{"formula": "HfPdAgAl", "sg": "F-43m", "case": "Sn-for-Al substitution (Sn_Al), 1 of 8 replaced", "xc": "DFT-PBEsol", "substitution energy [eV]": 0.26}
{"formula": "W3MoGeSi7", "sg": "Imm2", "xc": "r²SCAN+SOC", "density of states within about 0.4 eV of the Fermi level [states/eV per atom]": 0.111}